Computed values

tetragonal SnIn2AgAu2 (space group #115), -0.75% biaxial strain in the (001) plane by HSE12s → density of states within about 0.2 eV of the Fermi level 0.278 states/eV per atom, mean in-plane stress, positive in tension -0.606 GPa
Nb2B (space group R3m) by r2SCAN+SOC → density of states within about 0.2 eV of the Fermi level 0.669 states/eV per atom
Ta4Mo (space group R-3m), +2.25% uniaxial strain along [11-20], other dimensions held by GGA-PBEsol → density of states within about 0.2 eV of the Fermi level 1.084 states/eV per atom, energy relative to the unstrained cell 8.055 meV/atom, uniaxial stress, positive in tension 6.512 GPa
PtTe (space group R-3m), +2.4% uniaxial strain along [1-100] by r2SCAN+D3(BJ) → density of states within about 0.2 eV of the Fermi level 0.446 states/eV per atom, mean Fermi velocity 8.241 10⁵ m/s, energy relative to the unstrained cell 3.411 meV/atom, uniaxial stress, positive in tension 2.044 GPa
cubic SnTiBa2Se6 (space group #225) by DFT-LDA (remark: doubtful) → density of states within about 0.2 eV of the Fermi level 0.383 states/eV per atom
orthorhombic TaNb3AsBi3 (space group #25), -1.2% uniaxial strain along [010] by optPBE-vdW → density of states within about 0.2 eV of the Fermi level 0.309 states/eV per atom, energy relative to the unstrained cell 0.952 meV/atom, uniaxial stress, positive in tension -1.097 GPa
cubic Ni2As (space group #225) by GAM → density of states within about 0.2 eV of the Fermi level 0.856 states/eV per atom, mean Fermi velocity 4.440 10⁵ m/s, shear modulus (Hill average) 37.45 GPa, Young's modulus (Hill average) 102.3 GPa, elastic constant C11 150.1 GPa, elastic constant C12 116.3 GPa
cubic SnTa3 (space group #223), -2.4% biaxial strain in the (001) plane by GGA-PBEsol → density of states within about 0.2 eV of the Fermi level 1.061 states/eV per atom, energy relative to the unstrained cell 21.89 meV/atom, mean in-plane stress, positive in tension -9.207 GPa
Sc3Cu2Al (space group P4/mmm), on the lattice of Ti3Cu2Al by rSCAN → density of states within about 0.2 eV of the Fermi level 0.832 states/eV per atom
CuAl5 (space group P-3m1), on the lattice of AgAl5 by OFR2 → density of states within about 0.2 eV of the Fermi level 0.416 states/eV per atom
cubic PdRuSc2 (space group #225) by r2SCAN meta-GGA → density of states within about 0.2 eV of the Fermi level 0.348 states/eV per atom, mean Fermi velocity 5.090 10⁵ m/s, Drude plasma energy (mean over directions) 4.202 eV, resistivity times mean free path, ρλ (mean over directions) 17.53 10⁻¹⁶ Ω m²
rhombohedral Sb2Al2PAs3 (space group #160) by BEEF-vdW → density of states within about 0.2 eV of the Fermi level 0.374 states/eV per atom
rhombohedral In2NSb (space group #160) by HSE06 hybrid DFT (remark: doubtful) → density of states within about 0.2 eV of the Fermi level 0.213 states/eV per atom, mean Fermi velocity 5.319 10⁵ m/s
rhombohedral InGeTe2 (space group #166), -0.5% uniaxial strain along [1-100] by r2SCAN meta-GGA → density of states within about 0.2 eV of the Fermi level 0.384 states/eV per atom, mean Fermi velocity 7.657 10⁵ m/s, energy relative to the unstrained cell 0.096 meV/atom, uniaxial stress, positive in tension -0.264 GPa
ZrGeSb (space group P4/nmm), +1% uniaxial strain along [001] by OFR2 → density of states within about 0.2 eV of the Fermi level 0.333 states/eV per atom, energy relative to the unstrained cell 1.038 meV/atom, uniaxial stress, positive in tension 1.851 GPa
Ta2CuCS2 (space group P3m1) by TPSS → density of states within about 0.2 eV of the Fermi level 0.228 states/eV per atom